| Formula | System | Method | Remark | Relative decrease in lattice thermal conductivity κ_L at 300 K [%] | Extra thermal resistivity at T = 300 K [m K/kW] |
|---|---|---|---|---|---|
| 4H-SiC | Cr incorporated on the C sublattice, 4H, C(k) site, charge state +1, 3 unpaired electrons, off-center Cr resembling an interstitial-vacancy pair, free-carrier scattering neglected, defect concentration 1×10²⁰ cm⁻³, directionally averaged | PBEsol (partly with r²SCAN force constants) + T-matrix and Boltzmann transport | the same calculation in r2SCAN missed its lab check on dopants that give free carriers; the defect's scattering is probably a little low; leaves out scattering by the defect's spin or reorientation; from a small supercell, whose images affect the defect strongly | 69 | 5.2 |